Task: estimate the DFT-HSE06 result for monoclinic wolframite-type WCuO₄ [P2/c] (+3% (010) biaxial strain) (remark: not the ground state).
Answer: net magnetic moment μ 0.17 μB/atom

Q: What does WC give for Ru₂MnSb [Fm3̄m]?
A: The net magnetic moment μ is 1.01 μB/atom.

Q: What does DFT-HSE06 give for MoZrSi₆ [P4/mmm] (lattice fixed to that of ZrMoAl₆)?
A: The net magnetic moment μ is 0.08 μB/atom.

Task: estimate the rev-vdW-DF2 result for Fe2As2O7 [C2/m].
Answer: net magnetic moment μ 0.73 μB/atom

Q: What does DFT-PBEsol give for AlB2-type CrB₂ [P6/mmm] (applied [11̄00]–[112̄0] shear of +0.75%)?
A: The net magnetic moment μ is 0.19 μB/atom.

Q: What does DFT-HSE06 give for CuCo₂Nb [Fm3̄m] (lattice fixed to that of NbCo₂Al)?
A: The net magnetic moment μ is 0.94 μB/atom.

Task: estimate the r2SCAN+rVV10 result for InRhMn₂ [F4̄3m] (lattice fixed to that of Mn₂CoIn).
Answer: net magnetic moment μ 2.00 μB/atom

Task: estimate the SCAN result for NiNaCl₃ [R3̄].
Answer: net magnetic moment μ 0.40 μB/atom

Task: estimate the BEEF-vdW result for Cs2KMoBr6 [Fm-3m].
Answer: net magnetic moment μ 0.30 μB/atom

Q: What does DFT-PBEsol give for Cr₂SrC₂ [I4/mmm] (+0.5% (001) biaxial strain)?
A: The net magnetic moment μ is 0.00 μB/atom.

Task: estimate the AM05 result for Ag₄RuTi₃ [P4/mmm] (lattice fixed to that of Ti₃RuPd₄).
Answer: net magnetic moment μ 0.05 μB/atom

Q: What does DFT-HSE06 give for NiWO4 [P2/c] (-3% biaxial strain in the (100) plane) (remark: not the ground state)?
A: The net magnetic moment μ is 0.33 μB/atom.

Q: What does DFT (LDA) give for Sn₂VI₆ [C2/m]?
A: The net magnetic moment μ is 0.33 μB/atom.

Task: estimate the DFT-r2SCAN result for HgMn₂Mg₃Te₆ [P3m1] (remark: not the ground state).
Answer: net magnetic moment μ 0.83 μB/atom

Task: estimate the PBEsol+SOC result for Mn2FeSi [F-43m] (remark: not the ground state; doubtful).
Answer: net magnetic moment μ 0.50 μB/atom

Task: estimate the rVV10 result for V₂TiS₄Se₂ [P3̄m1].
Answer: net magnetic moment μ 0.20 μB/atom

Task: estimate the DFT-HSE06 result for Ni₂CoSc₃ [P4/mmm].
Answer: net magnetic moment μ 0.25 μB/atom

Q: What does DFT (LDA) give for TaTiPd4Zn2 [Cmmm]?
A: The net magnetic moment μ is 0.04 μB/atom.

Q: What does DFT (LDA) give for Ga₂CuIr₂CoTi₂ [P4̄m2]?
A: The net magnetic moment μ is 0.15 μB/atom.

Task: estimate the LDA+U result for CoCs₂F₆ [Fm3̄m].
Answer: net magnetic moment μ 0.56 μB/atom

Task: estimate the DFT-PBEsol result for MnO [P6₃mc] (lattice fixed to that of CdO).
Answer: net magnetic moment μ 2.50 μB/atom

Q: What does DFT-r2SCAN give for GaIrRuV [F4̄3m] (under 1.5 GPa pressure)?
A: The net magnetic moment μ is 0.25 μB/atom.

Task: estimate the r2SCAN+D3(BJ) result for V₂WTaS₈ [P3m1].
Answer: net magnetic moment μ 0.21 μB/atom

Q: What does DFT-HSE06 give for MnCaBr₆ [C2]?
A: The net magnetic moment μ is 0.38 μB/atom.